GW (G₀W₀@PBE) predicts that HfSi3O8 [P2/m, #10] has a theoretical energy gap of 3.9 eV.

r2SCAN gives InGaNSb [Pmc21] an atomic volume of 21 Å^3/atom.

revPBE predicts that ordered K0.5Na0.5HTe [Pm, #6] (remark: doubtful: it includes the strain energy of another functional's geometry) has an enthalpy of formation of -0.5 eV/atom.

PET-OMat-S (machine-learned potential) gives Hf2ZrCN2 [C2/m, #12] (C2/m-ordered) an enthalpy of formation of -1.6 eV/atom.

HSE06@PBE predicts that ordered W0.25Mo0.75Te2 [Pmm2, #25] (-1% [001] uniaxial strain) has a theoretical lowest direct bandgap of 1.278 eV.

SevenNet-0 (machine-learned potential) predicts that soda niter (sodium nitrate) has a K0 of 28 GPa. As measured, it has a bulk modulus of 25.8 GPa (298 K).

PBE predicts that RuCo2PdSi8 [P4/mmm, #123] has a volumetric mass density of 5.366 g/cm³, a mean NN distance of 2.344 Å, an a of 3.801 Å, a c-axis lattice parameter of 11.78 Å and a mean distance between the palladium site and the 8 closest atoms of 2.529 Å.

LDA gives Sn3Sb [Pmmm] a lowest zone-center optical phonon frequency (negative if imaginary) of 18.46 cm⁻¹.